Ge2Si7C (11-20) (space group R3m), 5.6 Å film
functional: GGA-PBEsol
work function: 5.0 eV

Y2Rh2Zn (1 0 0) (space group C2/c), 19.1 Å film
functional: HSE12s
work function: 3.3 eV

NiBi2F8, neutral F vacancy (next to 1 Ni) in a sheet, 33-atom cell
functional: GGA-PBEsol
remark: doubtful
work function: 5.4 eV

Ga (space group Cmcm), (010) surface, 12.0 Å film
functional: TM
work function: 4.4 eV
experiment: Ga (Cmce): work function 4.2 eV (metallic)

Nb2Rh (space group I4/mcm), (100) surface, 9.3 Å film
functional: r²SCAN
work function: 3.8 eV

Co2Ni2Cu3 (0001) (space group R-3m), 14.3 Å film
functional: GGA-PBEsol
work function: 5.0 eV

Be2Hf (space group P6/mmm), (11-20) surface, 9.4 Å film
functional: LDA
work function: 4.4 eV

MgTi5N6 (0 1 0) (space group C2/m), 4.5 Å film
functional: HSE06
work function: 3.4 eV

Ti2WAl (1 1 0) (space group P4/mmm), 9.1 Å film
functional: r2SCAN+rVV10
work function: 4.7 eV

YScPd2 (1 1 0) (space group P4/mmm), 7.1 Å film
functional: GGA-PBEsol
work function: 3.5 eV

Ti2Co2Al (space group P4/mbm), (100) surface, 13.5 Å film
functional: r²SCAN
work function: 3.7 eV

Sc4PtNi2Au (11-20) (space group R-3m), 6.8 Å film
functional: r2SCAN+rVV10
work function: 3.7 eV

AuAg4In (11-20) (space group P3m1), 7.4 Å film
functional: HSE06
work function: 4.2 eV

YPt2In, thin (010)-oriented layer, about 9 Å thick (on the ordered crystal's own axes), with Ga for the outermost In
functional: HISS
work function: 4.1 eV

PdNi2Al3 (1 1 0) (space group P4/mmm), 10.3 Å film
functional: v2-sregTM
work function: 4.9 eV

Ir2Ni, thin (001)-oriented layer, about 12 Å thick ({110} on the underlying cubic axes)
functional: mBEEF
work function: 4.8 eV

YFeGe (1 0 0) (space group I4/mmm), 4.0 Å film
functional: GGA-PBEsol
work function: 3.5 eV

TiSnSb (0 1 0) (space group Fddd), 12.1 Å film
functional: LDA
work function: 4.2 eV

Pt2NiCuAl6 (space group P3m1), (11-20) surface, 6.2 Å film
functional: r²SCAN
work function: 4.8 eV

HoCu2Si2 (1 0 0) (space group I4/mmm), 7.8 Å film
functional: GGA-PBEsol
work function: 4.1 eV

TaVSi (0 0 1) (space group Pnma), 7.8 Å film
functional: SCAN+rVV10
work function: 4.5 eV

YIrSi (0 1 0) (space group Pnma), 4.2 Å film
functional: TASK
work function: 1.9 eV

Mg2NiGa3 (space group Cmcm), (010) surface, 4.2 Å film
functional: HSE12
work function: 3.9 eV

HfSnS2Te2 (space group P2/m), sheet, 1 layer
functional: LDA+SOC
remark: doubtful
work function: 5.6 eV

V7W2Mo2 (1 0 0) (space group C2/m), 16.2 Å film
functional: GGA-PBEsol
work function: 3.6 eV

Pd2Ni2Zn3 (10-11) (space group R-3m), 3.5 Å film
functional: GGA-PBEsol
work function: 4.4 eV

SrMgZnGe2 (1 0 0) (space group I-4m2), 10.9 Å film
functional: LDA
work function: 3.7 eV

Ba2TaAs3, thin (100)-oriented layer, about 13 Å thick (on the ordered crystal's own axes), with P for the outermost As
functional: HSE06
work function: 2.0 eV

LaCoGe3 (1 0 0) (space group I4mm), 8.6 Å film
functional: HSE03
work function: 4.1 eV

RuCoNi2 (space group R-3m), (10-10) surface, 6.6 Å film
functional: GGA-PBEsol
work function: 4.8 eV

Rh4Ni5, thin (100)-oriented layer, about 8 Å thick ({110} on the underlying cubic axes), with Fe for the outermost Ni
functional: HSE06
remark: doubtful
work function: 4.0 eV

La2AuGe (1 1 0) (space group P4/mmm), 5.1 Å film
functional: BEEF-vdW
work function: 3.2 eV